optB88-vdW//rev-vdW-DF2 gives the reaction Ru(dmpd)2* + O* → Ru(CH3C(CH2)CHC(CH2)CH2)(dmpd)* + OH* on Ru(10-15) precovered with 5.9 O per nm² (1.69 nm² cell, dmpd: 2,4-dimethylpentadienyl) (remark: the same calculation in rev-vdW-DF2 missed its lab check on clean surfaces' barriers; the layer rearranges into a higher form than its reference, and a lower one may exist; the search may have missed a lower arrangement of the layer; it binds differently on the clean surface; the clean surface's cell may differ in width) a transition-state destabilization relative to the clean surface, both energies referenced to the gas (positive = less stable) of 1.66 eV.